Calculated properties

Crystal  Symmetry  Theory  Result
SrLa3Rh  P63/mmc  DFT (r2SCAN)  net magnetic moment 0.20 μB/atom
Al$_{2}$TiBr$_{8}$  C2/c, No. 15  r2SCAN+U+rVV10  formation energy -1.31 eV/atom